Task: estimate the hybrid DFT (HSE06) result for orthorhombic LiLaCe2N4 (space group Cmcm, no. 63).
Answer: calculated band gap 1.78 eV

Q: What does hybrid DFT (HSE06) give for trigonal YInTeO6 (space group P-31c, no. 163)?
A: The calculated band gap is 4.73 eV.

Q: What does DFT (r2SCAN) give for YPtGa2Al4 (space group P4/mmm)?
A: The calculated band gap is 0.00 eV.

Q: What does hybrid DFT (HSE06) give for monoclinic K3InPu2S6 (space group C2/m, no. 12)?
A: The calculated band gap is 2.23 eV.

Q: What does r²SCAN+rVV10 give for trigonal Ca2SnSe3 (space group P-3m1, no. 164)?
A: The calculated band gap is 1.61 eV.

Q: What does DFT (r2SCAN) give for orthorhombic PdCu3Au2 (space group Cmmm, no. 65)?
A: The calculated band gap is 0.00 eV.

Q: What does DFT (r2SCAN) give for monoclinic CsKSnO3 (space group C2/c, no. 15)?
A: The calculated band gap is 2.81 eV.

Task: estimate the hybrid DFT (HSE06) result for hexagonal NaNd3GeS7 (space group P63, no. 173) (remark: 4f levels left out).
Answer: calculated band gap 2.92 eV

Task: estimate the hybrid DFT (HSE06) result for PdPt3Sb2 (space group C2/m).
Answer: calculated band gap 0.00 eV

Q: What does hybrid DFT (HSE06) give for cubic Cs4PtH6 (space group Im-3m, no. 229)?
A: The calculated band gap is 0.00 eV.

Task: estimate the DFT (r2SCAN) result for monoclinic Sr2AcPaN4 (space group P2/m, no. 10).
Answer: calculated band gap 0.82 eV

Task: estimate the GW (G₀W₀@r²SCAN) result for hexagonal K3ScSi2O7 (space group P63/mmc, no. 194).
Answer: calculated band gap 6.39 eV

Task: estimate the hybrid DFT (HSE06) result for monoclinic CePuBr5 (space group P21/m, no. 11).
Answer: calculated band gap 0.59 eV

Task: estimate the hybrid DFT (HSE06) result for monoclinic Rb2MgNpS4 (space group P2/m, no. 10).
Answer: calculated band gap 2.74 eV

Q: What does r²SCAN+rVV10 give for monoclinic C6H2NF5 (space group Cc, no. 9)?
A: The calculated band gap is 2.86 eV.

Q: What does hybrid DFT (HSE06) give for monoclinic Li3CuV4O12 (space group C2, no. 5)?
A: The calculated band gap is 1.94 eV.

Q: What does DFT (r2SCAN) give for hexagonal Zr6NiPb2 (space group P-62m, no. 189)?
A: The calculated band gap is 0.00 eV.

Task: estimate the DFT (r2SCAN) result for tetragonal Hf2NbRh (space group P4/mmm, no. 123).
Answer: calculated band gap 0.00 eV

Task: estimate the hybrid DFT (HSE06) result for hexagonal Ag2NbVS4 (space group P-6m2, no. 187).
Answer: calculated band gap 0.24 eV

Q: What does DFT (r2SCAN) give for rhombohedral BaMgPdAu (space group R3m, no. 160)?
A: The calculated band gap is 0.00 eV.

Task: estimate the hybrid DFT (HSE06) result for rhombohedral Li3Tm3ZrS8 (space group R-3m, no. 166) (remark: 4f levels left out).
Answer: calculated band gap 2.51 eV

Q: What does GW (G₀W₀@r²SCAN) give for Mg3ZnO4 (space group Pmmm)?
A: The calculated band gap is 5.87 eV.

Q: What does hybrid DFT (HSE06) give for monoclinic BaAlUO5 (space group C2/c, no. 15)?
A: The calculated band gap is 3.97 eV.

Q: What does r²SCAN+U give for triclinic K4CrO4 (space group P-1, no. 2)?
A: The calculated band gap is 1.69 eV.